the gas-phase dissociative ionization e⁻ + RuBr(CO)3 → Ru(CO)3 + Br⁺ + 2 e⁻ | PBE0-D3(BJ)//ωB97X-D3(BJ) (remark: not checked against measurements) | thermodynamic threshold energy at 0 K 14.81 eV
the gas-phase ion-pair formation e⁻ + HfCl3(OPh) → HfCl3⁺ + OPh⁻ + e⁻ | ωB97M-V//ωB97X-D3(BJ) (remark: not checked against measurements) | thermodynamic threshold energy at 0 K 10.17 eV
gas-phase dissociative electron attachment e⁻ + CH2=C=O → CH2C⁻ + O, parent molecule: ketene | CCSD(T)//ωB97X-D3(BJ) (remark: not checked against measurements) | thermodynamic threshold energy at 0 K 6.72 eV
polar dissociation of an isolated SiH(OH)3 molecule to Si(OH)3⁺ and H⁻ by electron impact | B2GP-PLYP-D3(BJ)//ωB97X-D3(BJ) (remark: not checked against measurements) | thermodynamic threshold energy at 0 K 10.21 eV
gas-phase dissociative ionization e⁻ + AlMe2(OtBu) → AlMe2 + OtBu⁺ (rearranged) + 2 e⁻ | r²SCAN-D4//ωB97X-D3(BJ) (remark: not checked against measurements) | thermodynamic threshold energy at 0 K 10.74 eV
dissociative ionization of gaseous SnF4(NH3) to SnF4⁺ + NH3 + 2e⁻ by electron impact | ωB97M-V//ωB97X-D3(BJ) (remark: not checked against measurements) | thermodynamic threshold energy at 0 K 15.20 eV
polar dissociation of an isolated RuH2(PF3)3 molecule to RuH(PF3)3⁺ and H⁻ by electron impact | ωB97M-V//ωB97X-D3(BJ) (remark: not checked against measurements) | thermodynamic threshold energy at 0 K 9.57 eV
polar dissociation of an isolated ReBr5 molecule to ReBr4⁺ and Br⁻ by electron impact | PBE0-D3(BJ)//ωB97X-D3(BJ) (remark: not checked against measurements) | thermodynamic threshold energy at 0 K 6.62 eV
the gas-phase dissociative ionization e⁻ + NCl2Br → NCl2 + Br⁺ + 2 e⁻ | PBE0-D3(BJ)//ωB97X-D3(BJ) (remark: not checked against measurements) | thermodynamic threshold energy at 0 K 12.68 eV
gas-phase dissociative ionization e⁻ + ZrCl4(py) → ZrCl3(py)⁺ + Cl + 2 e⁻, py: pyridine | B2GP-PLYP-D3(BJ)//ωB97X-D3(BJ) (remark: not checked against measurements) | thermodynamic threshold energy at 0 K 10.34 eV
the gas-phase dissociative ionization e⁻ + Ge(SH)4 → Ge(SH)3⁺ + SH + 2 e⁻ | r²SCAN-D4//ωB97X-D3(BJ) (remark: not checked against measurements) | thermodynamic threshold energy at 0 K 10.01 eV
dissociative electron ionisation of an isolated ZnClI molecule into ZnI⁺, atomic chlorine and 2 outgoing electrons | ωB97M-V//ωB97X-D3(BJ) (remark: not checked against measurements) | thermodynamic threshold energy at 0 K 12.62 eV
dissociative electron capture by gaseous HOCl to give ClO + H⁻ | CCSD(T)//ωB97X-D3(BJ) (remark: not checked against measurements) | thermodynamic threshold energy at 0 K 3.31 eV
gas-phase reaction e + SiOBr → SiBr + O⁺ + 2e | B2GP-PLYP-D3(BJ)//ωB97X-D3(BJ) (remark: not checked against measurements) | thermodynamic threshold energy at 0 K 19.26 eV
ion-pair process e⁻ + Se(CF3)2 → [Se(CF3)]⁻ + [CF3]⁺ + e⁻ (gas phase) | ωB97M-V//ωB97X-D3(BJ) (remark: not checked against measurements) | thermodynamic threshold energy at 0 K 8.72 eV
the gas-phase dissociative electron attachment e⁻ + InF3(thf) → InF2(thf)⁻ (as loosely held pieces) + F, thf: tetrahydrofuran | r²SCAN-D4//ωB97X-D3(BJ) (remark: not checked against measurements) | thermodynamic threshold energy at 0 K 2.12 eV
electron-capture-induced dissociation of vapor-phase In(SiH3) into SiH3 and In⁻ | ωB97M-V//ωB97X-D3(BJ) (remark: not checked against measurements; an atom's spin-orbit lowering may be too small) | thermodynamic threshold energy at 0 K 1.83 eV
electron-induced cleavage of a free SiH3SiH molecule into neutral SiH, the SiH3⁺ fragment ion and 2 outgoing electrons | PBE0-D3(BJ)//ωB97X-D3(BJ) (remark: not checked against measurements) | thermodynamic threshold energy at 0 K 10.81 eV
the gas-phase dissociative ionization e⁻ + TeF3 → TeF2 + F⁺ + 2 e⁻ | PBE0-D3(BJ)//ωB97X-D3(BJ) (remark: not checked against measurements) | thermodynamic threshold energy at 0 K 20.69 eV
dissociative electron ionisation of an isolated TeF4 molecule into TeF3⁺, atomic fluorine and 2 outgoing electrons | PBE0-D3(BJ)//ωB97X-D3(BJ) (remark: not checked against measurements) | thermodynamic threshold energy at 0 K 12.75 eV
production of NiPr2⁻ plus GeCl3 by dissociative attachment of a free electron to vapor-phase GeCl3(NiPr2) | B2GP-PLYP-D3(BJ)//ωB97X-D3(BJ) (remark: not checked against measurements) | thermodynamic threshold energy at 0 K 2.40 eV
the gas-phase dissociative ionization e⁻ + EtCOMe → CH3CH2CO + CH3⁺ + 2 e⁻, parent molecule: 2-butanone | PBE0-D3(BJ)//ωB97X-D3(BJ) | thermodynamic threshold energy at 0 K 13.51 eV
gas-phase dissociative ionization e⁻ + SnPhCl3 → SnCl3⁺ + Ph + 2 e⁻ | ωB97M-V//ωB97X-D3(BJ) (remark: not checked against measurements) | thermodynamic threshold energy at 0 K 11.96 eV
gas-phase ion-pair formation e⁻ + Si(OH)3(OEt) → Si(OH)2(OEt)⁺ + OH⁻ + e⁻ | B2GP-PLYP-D3(BJ)//ωB97X-D3(BJ) (remark: not checked against measurements) | thermodynamic threshold energy at 0 K 10.39 eV